{"compound": "intermetallic Co2FeIn", "space_group": "Fm-3m", "system": "same cell size and shape as Co2FeAl", "method": "GGA-PBE", "mean Fermi velocity [10⁵ m/s]": 5.998, "largest spin moment on one atom [μB]": 2.725}
{"compound": "ordered MnS0.5Se0.5", "space_group": "P-6m2", "system": "at 5 GPa", "method": "GGA-PBEsol", "mean Fermi velocity [10⁵ m/s]": 2.386, "largest spin moment on one atom [μB]": 2.808}
{"compound": "InGaNSb", "space_group": "P3m1", "system": "-3% biaxial strain in the (0001) plane", "method": "LDA", "remark": "doubtful", "mean Fermi velocity [10⁵ m/s]": 4.975, "energy relative to the unstrained cell [meV/atom]": 16.90}
{"compound": "hcp cobalt metal", "system": "(0001) biaxial strain, ε = +1.2%", "method": "GGA-PBEsol", "remark": "doubtful", "mean Fermi velocity [10⁵ m/s]": 3.442}
{"compound": "intermetallic NbAl", "space_group": "Cmmm", "method": "r²SCAN", "remark": "doubtful", "mean Fermi velocity [10⁵ m/s]": 6.010}
{"compound": "cubic rhenium(VI) oxide", "space_group": "Pm-3m", "system": "(110) biaxial strain, ε = +1.5%", "method": "TPSS", "mean Fermi velocity [10⁵ m/s]": 8.312, "energy relative to the unstrained cell [meV/atom]": 7.750, "mean in-plane stress, positive in tension [GPa]": 6.288}
{"compound": "NiCu", "space_group": "C2/m", "system": "+2.4% uniaxial strain along [010], other dimensions held", "method": "LDA", "mean Fermi velocity [10⁵ m/s]": 2.319, "energy relative to the unstrained cell [meV/atom]": 5.935, "uniaxial stress, positive in tension [GPa]": 7.579}
{"compound": "PbGe", "space_group": "F-43m", "system": "at 4.5 GPa", "method": "LDA", "remark": "doubtful", "mean Fermi velocity [10⁵ m/s]": 8.361}
{"compound": "intermetallic NbRu2Ti", "space_group": "Fm-3m", "method": "rSCAN", "mean Fermi velocity [10⁵ m/s]": 3.473}
{"compound": "Bi2TeSe", "space_group": "R-3m", "method": "optB88-vdW", "remark": "doubtful", "mean Fermi velocity [10⁵ m/s]": 8.553}
{"compound": "zirconium mononitride (ZrN)", "space_group": "P6_3/mmc", "system": "(0001) biaxial strain, ε = -1.5%", "method": "GGA-PBE", "remark": "doubtful", "mean Fermi velocity [10⁵ m/s]": 4.689}
{"compound": "intermetallic NiCu3", "space_group": "R-3m", "method": "GGA-PBEsol", "remark": "doubtful", "mean Fermi velocity [10⁵ m/s]": 5.488}